DFT results

Task: estimate the PBEsol result for HfNb3C2N2 (Pmmm).
Answer: formation energy -1.04 eV per atom

Task: estimate the PET-OMAD-S (machine-learned potential) result for ordered MgS₀.₈Se₀.₂ (I4/mmm, no. 139).
Answer: shear modulus (Hill average) 49.51 GPa, Young's modulus (Hill average) 120.4 GPa, elastic constant C11 135.8 GPa, elastic constant C12 38.12 GPa, elastic constant C13 37.15 GPa and elastic constant C33 138.9 GPa

Q: What does N12 give for ordered Fe₅Si₀.₅Ge₀.₅ (C2/m, no. 12)?
A: The density of states within about 0.4 eV of the Fermi level is 0.905 states/eV per atom, the spin polarisation near the Fermi level is -6.16 % and the largest spin moment on one atom is 2.311 μB.

Task: estimate the PBEsol result for ordered Ba₀.₂₅Ca₀.₇₅S (P4/mmm, no. 123).
Answer: lowest optical phonon at the zone centre (negative if imaginary) 59.67 cm⁻¹, mean electronic relative permittivity 5.160 and long-wavelength refractive index (mean over directions) 2.272

Q: What does PBEsol give for BePb₄S₅ (R-3m, no. 166)?
A: The volume is 22.7 Å³ per atom.

Task: estimate the PBEsol result for KAlTe₂ (C2, no. 5) (keeping the KAlSe₂ lattice).
Answer: lowest optical phonon at the zone centre (negative if imaginary) 29.20 cm⁻¹, mean electronic relative permittivity 5.481 and long-wavelength refractive index (mean over directions) 2.341

Q: What does r2SCAN+D3(BJ) give for β-As₂Te₃ (R-3m, no. 166) (uniaxial strain ε = -1.5% along [0001])?
A: The lowest optical phonon at the zone centre (negative if imaginary) is -27.15 cm⁻¹.

Task: estimate the HSEsol result for B20 NiSi (P2₁3, no. 198) (uniaxial strain ε = +2.4% along [111]).
Answer: density of states within about 0.2 eV of the Fermi level 0.238 states/eV per atom, energy relative to the unstrained cell 4.393 meV/atom and uniaxial stress, positive in tension 4.849 GPa

Task: estimate the r2SCAN result for Ba₂Au₄ZnGaIn₂ (C222, no. 21).
Answer: longest distance from Ga to its first shell of neighbours 2.732 Å

Task: estimate the PBEsol result for Mg2SiS4 (I-42m).
Answer: lowest optical phonon at the zone centre (negative if imaginary) 93.29 cm⁻¹, mean electronic relative permittivity 4.343, long-wavelength refractive index (mean over directions) 2.084 and birefringence (extraordinary less ordinary index) 0.005

Q: What does PET-MAD-S 1.6 (machine-learned potential) give for Ba2AuCu (P4/mmm)?
A: The shear modulus (Hill average) is 17.89 GPa, the Young's modulus (Hill average) is 44.27 GPa, the elastic constant C11 is 51.49 GPa, the elastic constant C12 is 15.76 GPa, the elastic constant C13 is 16.25 GPa and the elastic constant C33 is 52.99 GPa.

Task: estimate the HISS+SOC result for Nb₂Pt (I4/mcm, no. 140) (+0.8% (001) biaxial strain).
Answer: volume 17.6 Å³ per atom

Q: What does optPBE-vdW give for HfNb₂CN₂ (I4mm, no. 107)?
A: The density of states within about 0.2 eV of the Fermi level is 0.313 states/eV per atom.

Task: estimate the r2SCAN result for LaLuO₃ (Pnma, no. 62) (+1% (001) biaxial strain).
Answer: energy relative to the unstrained cell 2.265 meV/atom and mean in-plane stress, positive in tension 2.446 GPa

Q: What does PBEsol give for Ta₃Mo (Immm, no. 71) (keeping the Zr₃Mo lattice)?
A: The lowest optical phonon at the zone centre (negative if imaginary) is 95.16 cm⁻¹.

Q: What does OFR2 give for Ti2Li (I4/mmm)?
A: The formation energy is 0.15 eV per atom.